DFT results

Compound	Symmetry	Theory	Result
SrBa3Sb2O9	P-3m1, trigonal	r2SCAN meta-GGA	first-neighbor distance r(Sb–O) 1.93 angstrom; first-neighbor distance r(Sr–O) 2.35 angstrom; first-neighbor distance r(Ba–O) 2.91 angstrom
NpO(AsO4)	C2/c	r2SCAN meta-GGA	first-neighbor distance r(As–O) 1.68 angstrom; first-neighbor distance r(Np–O) 2.05 angstrom
ScMgNb	P4/nmm	r2SCAN meta-GGA	nearest-neighbour Nb–Nb distance 2.76 angstrom; first-neighbor distance r(Sc–Nb) 3.02 angstrom; nearest-neighbour Mg–Mg distance 3.06 angstrom
NbRhO4	Cmmm, orthorhombic	r2SCAN meta-GGA	first-neighbor distance r(Nb–O) 1.97 angstrom; first-neighbor distance r(Rh–O) 2.02 angstrom
Al4Sr7Si9	Fmm2, orthorhombic	r2SCAN meta-GGA	nearest-neighbour Si–Si distance 2.39 angstrom; first-neighbor distance r(Al–Si) 2.40 angstrom; first-neighbor distance r(Sr–Si) 3.12 angstrom
TcCdO4I	C2/m, monoclinic	r2SCAN meta-GGA	first-neighbor distance r(Tc–O) 1.71 angstrom; first-neighbor distance r(Cd–O) 2.34 angstrom; first-neighbor distance r(Cd–I) 2.83 angstrom
PaY3Na3S8	R-3m, rhombohedral	r2SCAN meta-GGA	first-neighbor distance r(Pa–S) 2.73 angstrom; first-neighbor distance r(Y–S) 2.75 angstrom; first-neighbor distance r(Na–S) 2.94 angstrom
Ba2Au4Zn3Ga	P-4m2	r2SCAN meta-GGA	first-neighbor distance r(Au–Zn) 2.64 angstrom; first-neighbor distance r(Au–Ga) 2.66 angstrom; first-neighbor distance r(Ba–Au) 3.42 angstrom
Ta4Ti	R-3m, rhombohedral	r2SCAN meta-GGA	nearest-neighbour Ta–Ta distance 2.82 angstrom; first-neighbor distance r(Ti–Ta) 2.85 angstrom
MgHfZr6	P4/mmm	r2SCAN meta-GGA	first-neighbor distance r(Hf–Zr) 3.18 angstrom; nearest-neighbour Zr–Zr distance 3.18 angstrom; first-neighbor distance r(Mg–Zr) 3.19 angstrom
Ru4Nd3Ge13	Pm-3n, cubic	r2SCAN meta-GGA	first-neighbor distance r(Ru–Ge) 2.49 angstrom; nearest-neighbour Ge–Ge distance 2.66 angstrom; first-neighbor distance r(Nd–Ru) 3.21 angstrom
W5NbTa2	I4/mmm, tetragonal	r2SCAN meta-GGA	first-neighbor distance r(Nb–W) 2.77 angstrom; nearest-neighbour W–W distance 2.77 angstrom; first-neighbor distance r(Ta–W) 2.79 angstrom
ZrPu3Rb2O12	R-3, rhombohedral	r2SCAN+U	first-neighbor distance r(Pu–O) 1.91 angstrom; first-neighbor distance r(Zr–O) 2.08 angstrom; first-neighbor distance r(Rb–O) 3.19 angstrom
Ti2NbSn	Cmcm	r2SCAN meta-GGA	first-neighbor distance r(Ti–Nb) 2.76 angstrom; first-neighbor distance r(Ti–Sn) 2.82 angstrom
BaRu2Xe5F22	Fmmm	r2SCAN meta-GGA	first-neighbor distance r(Ru–F) 1.86 angstrom; first-neighbor distance r(Xe–F) 2.01 angstrom; first-neighbor distance r(Ba–F) 2.75 angstrom
Y2Mo2Ge2C	C2/m	r2SCAN meta-GGA	first-neighbor distance r(Mo–C) 2.00 angstrom; first-neighbor distance r(Mo–Ge) 2.57 angstrom; first-neighbor distance r(Y–C) 2.61 angstrom
ordered K0.4Li0.6I	C2/m, monoclinic	r2SCAN+rVV10	first-neighbor distance r(Li–I) 2.72 angstrom; first-neighbor distance r(K–I) 3.55 angstrom
C32H24Br4N8O10Zn	P-1, triclinic	r2SCAN+rVV10	first-neighbor distance r(Zn–O) 2.09 angstrom
RhAlO2	R-3m, rhombohedral	r2SCAN meta-GGA	first-neighbor distance r(Al–O) 1.88 angstrom; first-neighbor distance r(Rh–O) 2.04 angstrom
VAg2Br6	C2/c, monoclinic	r2SCAN+U+rVV10	first-neighbor distance r(V–Br) 2.29 angstrom; first-neighbor distance r(Ag–Br) 2.49 angstrom
ZnCu3F8	P1, triclinic	r2SCAN meta-GGA	first-neighbor distance r(Cu–F) 1.83 angstrom; first-neighbor distance r(Zn–F) 1.89 angstrom
Ni8La15O32	Cm, monoclinic	r2SCAN+U	first-neighbor distance r(Ni–O) 1.89 angstrom; first-neighbor distance r(La–O) 2.32 angstrom
RbSbCl4	P21/c	r2SCAN+rVV10	first-neighbor distance r(Sb–Cl) 2.40 angstrom; first-neighbor distance r(Rb–Cl) 3.25 angstrom
NpPdAgO6	C2/c, monoclinic	r2SCAN meta-GGA	first-neighbor distance r(Np–O) 1.99 angstrom; first-neighbor distance r(Pd–O) 2.00 angstrom; first-neighbor distance r(Ag–O) 2.16 angstrom
Li2CdO2	P-3m1	r2SCAN meta-GGA	first-neighbor distance r(Li–O) 1.98 angstrom; first-neighbor distance r(Cd–O) 2.37 angstrom
Al6Ag5	C2/m, monoclinic	r2SCAN meta-GGA	nearest-neighbour Al–Al distance 2.73 angstrom; first-neighbor distance r(Ag–Al) 2.76 angstrom; nearest-neighbour Ag–Ag distance 2.81 angstrom
IrAgNaCl6	P-31c, trigonal	r2SCAN meta-GGA	first-neighbor distance r(Ir–Cl) 2.34 angstrom; first-neighbor distance r(Na–Cl) 2.70 angstrom; first-neighbor distance r(Ag–Cl) 2.73 angstrom
Ga8Rh2Co3	Cmmm, orthorhombic	r2SCAN meta-GGA	first-neighbor distance r(Co–Ga) 2.40 angstrom; first-neighbor distance r(Rh–Ga) 2.46 angstrom
NiTa4Te4	Pbam	r2SCAN+rVV10	nearest-neighbour Ni–Ni distance 2.36 angstrom; first-neighbor distance r(Ni–Ta) 2.59 angstrom; first-neighbor distance r(Ta–Te) 2.84 angstrom
Ti4Tl2O9	C2/m, monoclinic	r2SCAN meta-GGA	first-neighbor distance r(Ti–O) 1.72 angstrom; first-neighbor distance r(Tl–O) 2.71 angstrom
Ti5RhGa2	I4/mmm	r2SCAN meta-GGA	first-neighbor distance r(Ti–Rh) 2.71 angstrom; nearest-neighbour Ti–Ti distance 2.71 angstrom; first-neighbor distance r(Ti–Ga) 2.72 angstrom
Sr3CoTaO7	Fmm2	r2SCAN+U	first-neighbor distance r(Ta–O) 1.90 angstrom; first-neighbor distance r(Co–O) 1.97 angstrom; first-neighbor distance r(Sr–O) 2.33 angstrom